Computed values

Compound	Space group	experiment	Functional	Formation energy from the elements [eV/atom]
NbMoN2	P63/mmc	-	PET-OMat-S (machine-learned potential)	-0.79
rock-salt ZrN	-	formation enthalpy -1.89 eV/atom (298 K)	AM05	-2.09